the transition state of the gas-phase reaction H2O + cyclo[OSiH2OSiH2OSiH2OSiH2] → HOSiH2OSiH2OSiH2OSiH2OH, singlet path; second reactant: a molecular model of a siloxane ring of four Si; surface modeled: silica by ωB97X-D3(BJ) → forming Si–O bond length 1.86 angstrom, Mayer bond order of the forming Si-O bond 0.80
gas-phase reaction Si(CH3)3(OCH3) + Si(O)(OSiH3)2 → Si(CH3)3(OSi(OCH3)(OSiH3)2), second reactant: a molecular model of a silanone, which is an Si=O; surface modeled: silica by ωB97X-D3(BJ) → Si–O distance in the product (broken bond) 3.40 angstrom, Mayer's bond order for the ruptured silicon-oxygen bond in the reaction product 0.00, Si-O distance (shorter new bond in the product) 1.63 Å, Si-O Mayer bond order (shorter new bond in the product) 1.23, Si-O distance (longer new bond in the product) 1.67 Å, Si-O Mayer bond order (longer new bond in the product) 1.01
first intermediate in the aqueous cleavage of the Si-O bond of SiF3-OB(OH)3⁻ (a cluster model of borosilicate glass) by HF2⁻, 3 further explicit waters, etchant at 1 mol/L, associative path; at this point: adduct by B3LYP-D4/C-PCM (remark: continuum solvation is poor at so high a charge) → r(Si–O_leaving) 1.625 angstrom
the second transition state in the aqueous cleavage of the Si-O bond of SiH3-OSiH3 (a cluster model of hydrogen silsesquioxane) by OH⁻, 3 further explicit waters, etchant at 1 mol/L, associative path; at this point: Si-O breaks by B3LYP-D4/C-PCM → r(Si–O_leaving) 2.209 angstrom, imaginary frequency (absolute value) 113 cm-1
third transition state in the aqueous cleavage of the Si-O bond of Si(OH)F2-OSiH3 (a cluster model of SiO2) by HF with H3O⁺, 3 further explicit waters, etchant at 1 mol/L, its parts already together, associative path; at this point: Si-O breaks by B3LYP-D4/C-PCM → r(Si–O_leaving) 2.659 angstrom, imaginary frequency (absolute value) 78 cm-1
fifth transition state in the aqueous cleavage of the Si-O bond of Si(NHSiH3)2(OH)-OSiH3 (a cluster model of silicon oxynitride) by acid hydrolysis with H3O⁺, 3 further explicit waters, etchant at 1 mol/L, associative path; at this point: Si-O breaks by B3LYP-D4/C-PCM → r(Si–O_leaving) 2.505 angstrom, imaginary frequency (absolute value) 43 cm-1
the second transition state in the aqueous cleavage of the Si-O bond of Si(OH)3-OHf(OH)3 (a cluster model of a silicate of Hf) by HF, 3 further explicit waters, etchant at 1 mol/L, associative path; at this point: 2 H transfers by B3LYP-D4/C-PCM → r(Si–O_leaving) 1.718 angstrom, imaginary frequency (absolute value) 522 cm-1
third transition state in the aqueous cleavage of the Si-O bond of SiF3-OSi(OH)3 (a cluster model of SiO2) by HF with HCl, 3 further explicit waters, etchant at 1 mol/L, its parts already together, associative path; at this point: H transfer by B3LYP-D4/C-PCM → r(Si–O_leaving) 1.841 angstrom, imaginary frequency (absolute value) 469 cm-1
the third intermediate in the aqueous cleavage of the Si-O bond of SiF3-OGe(OH)3 (a cluster model of SiGe's oxide) by OH⁻, 3 further explicit waters, etchant at 1 mol/L, associative path; at this point: adduct by B3LYP-D4/C-PCM → r(Si–O_leaving) 1.970 angstrom
second intermediate in the aqueous cleavage of the Si-O bond of SiF3-OSiH3 (a cluster model of SiO2) by HF with HCl, 3 further explicit waters, etchant at 1 mol/L, its parts already together, associative path; at this point: adduct by B3LYP-D4/C-PCM → r(Si–O_leaving) 1.839 angstrom
intermediate in the aqueous cleavage of the Si-O bond of Si(OSiH3)2(CH3)-OSiH3 (a cluster model of a low-k organosilicate) by water (helped by NH4⁺), 3 further explicit waters, etchant at 1 mol/L, associative path; at this point: adduct by B3LYP-D4/C-PCM → r(Si–O_leaving) 1.881 angstrom
third transition state in the aqueous cleavage of the Si-O bond of Si(OH)3-OSiF3 (a cluster model of SiO2) by water (helped by H3PO4), 3 further explicit waters, etchant at 1 mol/L, associative path; at this point: Si-O breaks and H transfer by B3LYP-D4/C-PCM → r(Si–O_leaving) 2.247 angstrom, imaginary frequency (absolute value) 165 cm-1
first transition state in the aqueous cleavage of the Si-O bond of Si(OH)F2-OSiH3 (a cluster model of SiO2) by NH2OH (by its O), 3 further explicit waters, etchant at 1 mol/L, associative path; at this point: Si-O forms by B3LYP-D4/C-PCM → r(Si–O_leaving) 1.624 angstrom, imaginary frequency (absolute value) 154 cm-1, forming Si–O bond distance 2.288 angstrom, ∠(forming bond, bond to LG) 84 degrees
second transition state in the aqueous cleavage of the Si-O bond of Si(NH2)(OH)2-OSiH3 (a cluster model of silicon oxynitride) by water (helped by H3PO4), 3 further explicit waters, etchant at 1 mol/L, associative path; at this point: H transfer by B3LYP-D4/C-PCM → r(Si–O_leaving) 1.654 angstrom, imaginary frequency (absolute value) 514 cm-1
intermediate of the gas-phase reaction Si(OCH3)3(CH2CH2CH3) + cyclo[OSiH2OSiH2OSiH2] → Si(OCH3)2(CH2CH2CH3)(OSiH2OSiH2OSiH2OCH3), singlet, with both the old and the new bonds; second reactant: a molecular model of a siloxane ring of three Si; surface modeled: silica by ωB97X-D3(BJ) → Si-O distance (shorter bond that the reaction breaks) 1.77 Å, Si-O Mayer bond order (shorter bond that the reaction breaks) 0.74, Si-O distance (longer bond that the reaction breaks) 1.78 Å, Si-O Mayer bond order (longer bond that the reaction breaks) 0.79, bond distance d_Si–O of the shorter bond created by the reaction 1.77 angstrom, MBO of the shorter Si–O bond formed by the reaction 0.76
the third transition state in the aqueous cleavage of the Si-O bond of Si(OH)3-OSi(OH)3 (a cluster model of SiO2) by HF with acetic acid, 3 further explicit waters, etchant at 1 mol/L, its parts already together, associative path; at this point: Si-O breaks by B3LYP-D4/C-PCM → r(Si–O_leaving) 2.253 angstrom, imaginary frequency (absolute value) 127 cm-1
the third intermediate in the aqueous cleavage of the Si-O bond of Si(OSiH3)2F-OSiH3 (a cluster model of SiO2) by F⁻, 3 further explicit waters, etchant at 1 mol/L, associative path; at this point: adduct by B3LYP-D4/C-PCM → r(Si–O_leaving) 2.006 angstrom
the first transition state in the aqueous cleavage of the Si-O bond of SiF2-O in the ring SiF2O(SiH2O)3 (a cluster model of SiO2) by water (helped by H3PO4), 3 further explicit waters, etchant at 1 mol/L, associative path; at this point: Si-O forms by B3LYP-D4/C-PCM → r(Si–O_leaving) 1.619 angstrom, imaginary frequency (absolute value) 104 cm-1, forming Si–O bond distance 2.209 angstrom, ∠(forming bond, bond to LG) 82 degrees
third transition state in the aqueous cleavage of the Si-O bond of Si(OH)3-OAl(OH)2(H2O) (a cluster model of a silicate of Al) by water (helped by H3PO4), 3 further explicit waters, etchant at 1 mol/L, associative path; at this point: H transfer by B3LYP-D4/C-PCM → r(Si–O_leaving) 1.903 angstrom, imaginary frequency (absolute value) 265 cm-1
first intermediate in the aqueous cleavage of the Si-O bond of Si(OSiH3)(OH)2-OSiH3 (a cluster model of SiO2) by water (helped by acetic acid), 3 further explicit waters, etchant at 1 mol/L, associative path; at this point: adduct by B3LYP-D4/C-PCM → r(Si–O_leaving) 1.663 angstrom
transition state in the aqueous cleavage of the Si-O bond of Si(CH3)3-OSiH3 (a cluster model of a low-k organosilicate) by HF with acetic acid, 3 further explicit waters, etchant at 1 mol/L, its parts already together, direct path with no adduct; at this point: Si-F forms, Si-O breaks and 2 H transfers by B3LYP-D4/C-PCM → r(Si–O_leaving) 1.821 angstrom, imaginary frequency (absolute value) 141 cm-1, forming Si–F bond distance 2.175 angstrom, ∠(forming bond, bond to LG) 175 degrees
second intermediate in the aqueous cleavage of the Si-O bond of SiF3-OAs(OH)2 (a cluster model of arsenic-doped oxide) by F⁻, 3 further explicit waters, etchant at 1 mol/L, associative path; at this point: adduct by B3LYP-D4/C-PCM → r(Si–O_leaving) 1.767 angstrom
the first transition state in the aqueous cleavage of the Si-O bond of Si(CH2SiH3)(OH)2-OSiH3 (a cluster model of a low-k film or a silane's monolayer) by acid hydrolysis with H3O⁺, 3 further explicit waters, etchant at 1 mol/L, associative path; at this point: Si-O forms and H transfer by B3LYP-D4/C-PCM → r(Si–O_leaving) 1.839 angstrom, imaginary frequency (absolute value) 451 cm-1, forming Si–O bond distance 2.031 angstrom, ∠(forming bond, bond to LG) 176 degrees
third saddle point along the reaction path for Si–O bond rupture by HCl in water-solvated SiF3-OSi(OH)3 (cluster model for SiO2), 3 further explicit waters, etchant at 1 mol/L, its parts already together, associative path; at this point: Si-O breaks by B3LYP-D4/C-PCM → r(Si–O_leaving) 3.193 angstrom, imaginary frequency (absolute value) 47 cm-1
third transition state in the aqueous cleavage of the Si-O bond of Si(OSiH3)2(NH2)-OSiH3 (a cluster model of silicon oxynitride) by HF with H3O⁺, 3 further explicit waters, etchant at 1 mol/L, its parts already together, associative path; at this point: H transfer by B3LYP-D4/C-PCM → r(Si–O_leaving) 1.806 angstrom, imaginary frequency (absolute value) 344 cm-1
the intermediate in the aqueous cleavage of the Si-O bond of Si(OH)2F-OSi(OH)3 (a cluster model of SiO2) by water (helped by HF), 3 further explicit waters, etchant at 1 mol/L, associative path; at this point: adduct by B3LYP-D4/C-PCM → r(Si–O_leaving) 1.641 angstrom
gaseous Si(OiPr)4 by PBE0-D3(BJ) → distance from the central Si to the ligand O atom 1.626 angstrom, intrinsic atomic orbital charge on the central Si 1.80 e, net Bader charge on the Si center 3.27 e
first transition state in the aqueous cleavage of the Si-O bond of SiF3-OPO(OH)2 (a cluster model of phosphosilicate glass) by HF2⁻, 3 further explicit waters, etchant at 1 mol/L, associative path; at this point: Si-O forms and H transfer by B3LYP-D4/C-PCM → r(Si–O_leaving) 1.607 angstrom, imaginary frequency (absolute value) 142 cm-1, forming Si–O bond distance 2.348 angstrom, ∠(forming bond, bond to LG) 83 degrees
first intermediate in the aqueous cleavage of the Si-O bond of SiF3-OB(OH)3⁻ (a cluster model of borosilicate glass) by H3PO4, 3 further explicit waters, etchant at 1 mol/L, associative path; at this point: adduct by B3LYP-D4/C-PCM → r(Si–O_leaving) 1.621 angstrom
first transition state in the aqueous cleavage of the Si-O bond of Si(OH)3-OAs(OH)2 (a cluster model of arsenic-doped oxide) by water (helped by H3PO4), 3 further explicit waters, etchant at 1 mol/L, associative path; at this point: Si-O forms by B3LYP-D4/C-PCM → r(Si–O_leaving) 1.654 angstrom, imaginary frequency (absolute value) 73 cm-1, forming Si–O bond distance 2.193 angstrom, ∠(forming bond, bond to LG) 83 degrees
second TS of aqueous Si–O bond scission by the HF/H3O⁺ pair in Si(OH)2F-OSiH3 (a molecular model of SiO2), 3 further explicit waters, etchant at 1 mol/L, its parts already together, associative path; at this point: H transfer by B3LYP-D4/C-PCM → r(Si–O_leaving) 1.801 angstrom, imaginary frequency (absolute value) 360 cm-1
first transition state in the aqueous cleavage of the Si-O bond of SiF3-OH by water, 3 further explicit waters, in pure water, associative path; at this point: Si-O forms by B3LYP-D4/C-PCM → r(Si–O_leaving) 1.577 angstrom, imaginary frequency (absolute value) 46 cm-1, forming Si–O bond distance 3.016 angstrom, ∠(forming bond, bond to LG) 83 degrees